Computed values

compound & system & theory & remark & result \\
\hline
oxygen vacancy near the a-Al$_2$O$_3$/a-InGaZnO$_4$ interface & distance to interface 2 = 3.1 Å, in a-Al$_2$O$_3$, Al coordination number 3 & HSE06 & one site in one model; one charge is only metastable; not converged with the cell's size; a lower structure may be missing; this method missed its lab check; includes rebonding & vertical level above valence band of amorphous InGaZnO4 (charge +1 to +2) 1.17 eV; relaxation energy after the vertical transition (charge +1 to +2) 3.03 eV; mass-weighted displacement ΔQ between the charge states (+2/+1) 20.0 amu^½ Å \\
O vacancy in the vicinity of the a-InGaZnO$_4$/a-SiO$_2$ interface (model no. 2) & site in the amorphous InGaZnO$_4$ film, 5.5 Å off interface 2, bonds to 3 gallium and 1 indium & HSE06 & one site in one model; one charge is only metastable; the glass itself may hold the carrier; not converged with the cell's size; this method missed its lab check; includes rebonding & vertical level above valence band of amorphous InGaZnO4 (charge +1 to 0) 3.36 eV; relaxation energy after the vertical transition (charge +1 to 0) 0.58 eV; vertical level above valence band of amorphous InGaZnO4 (charge 0 to +1) 1.83 eV; relaxation energy after the vertical transition (charge 0 to +1) 0.95 eV; mass-weighted displacement ΔQ between the charge states (+1/0) 5.1 amu^½ Å \\